Computed values

[r²SCAN] amorphous InGaZnO_x (In/Ga/Zn molar ratio 1/1/2), Ga atom (neighbours O at 1.82, 1.83 and 1.84 Å; nearest metal Zn at 2.82 Å; 1.81 Å from the defect) with the most spin in its sphere at an O vacancy with one H 3.4 Å away (charge 0; as H on metal; the missing O was bonded to 1 Ga and 3 Zn; the metals nearest to the vacant site are Zn at 1.8 Å, Ga at 1.8 Å, Zn at 2.9 Å, Zn at 3.4 Å and Zn at 3.4 Å) (remark: not checked against measurements; a learned potential made the glass; this method's Ga and In couplings were 30 to 70% too small in two measured radicals; the isotropic part lacks core polarization; this form is never the stable one in HSE06): a_iso for ⁶⁹Ga = 914 MHz, smallest-magnitude ⁶⁹Ga A-tensor principal value = 855 MHz, ⁶⁹Ga HFC tensor principal value of intermediate magnitude = 859 MHz, ⁶⁹Ga hyperfine principal value (largest in magnitude) = 1028 MHz
[LAK on r²SCAN geometries] amorphous In-Ga-Zn oxide (In:Ga:Zn = 2:3:1), Ga atom (neighbours O at 1.81, 1.85 and 1.92 Å; nearest metal Zn at 3.00 Å; 2.37 Å from the defect) with the most spin in its sphere at an O vacancy holding one H (charge 0; as H on metal; the missing O was bonded to 1 In and 2 Ga; nearest metals Ga at 1.7 Å, In at 2.2 Å, Ga at 2.4 Å, Ga at 3.4 Å and Ga at 3.8 Å) (remark: not checked against measurements; a learned potential made the glass; the isotropic part lacks core polarization; this form is never the stable one in HSE06): a_iso for ⁶⁹Ga = 1759 MHz, smallest-magnitude ⁶⁹Ga A-tensor principal value = 1688 MHz, ⁶⁹Ga HFC tensor principal value of intermediate magnitude = 1689 MHz, ⁶⁹Ga hyperfine principal value (largest in magnitude) = 1898 MHz
[HSE06 on r²SCAN geometries] amorphous Ga-Zn oxide (Ga:Zn = 1:2), metal with the most spin at an O vacancy holding one H (charge 0; with one electron trapped on metals) (remark: not checked against measurements; a learned potential made the glass; this method's Ga and In couplings were 30 to 70% too small in two measured radicals; the isotropic part lacks core polarization; such forms are almost never the stable ones; most sites may ionize in a larger cell): average ⁶⁹Ga A_iso over 16 sites where that is Ga = 2318 MHz, min. A_iso(⁶⁹Ga) of 16 sites where that is Ga = 1173 MHz, highest isotropic hyperfine coupling of gallium-69 over 16 sites where that is Ga = 3328 MHz, scatter (1σ) of the isotropic ⁶⁹Ga hyperfine coupling over 16 sites where that is Ga = 664 MHz
[r²SCAN] amorphous InGaZnO_x (In/Ga/Zn molar ratio 1/2/1), Ga atom (neighbours O at 1.83, 1.89 and 1.90 Å; H at 1.58 Å; nearest metal Zn at 3.04 Å; 1.58 Å from the defect) at an O vacancy holding one H (charge 0; as H on metal; the missing O was bonded to 2 Ga and 1 Zn; nearest metals Ga at 1.7 Å, Ga at 1.9 Å, Zn at 2.6 Å, Ga at 3.0 Å and Ga at 3.2 Å) (remark: not checked against measurements; a learned potential made the glass; it may ionize in a larger cell; this method's Ga and In couplings were 30 to 70% too small in two measured radicals; the isotropic part lacks core polarization; this form is never the stable one in HSE06): a_iso for ⁶⁹Ga = 574 MHz, smallest-magnitude ⁶⁹Ga A-tensor principal value = 555 MHz, ⁶⁹Ga HFC tensor principal value of intermediate magnitude = 556 MHz, ⁶⁹Ga hyperfine principal value (largest in magnitude) = 611 MHz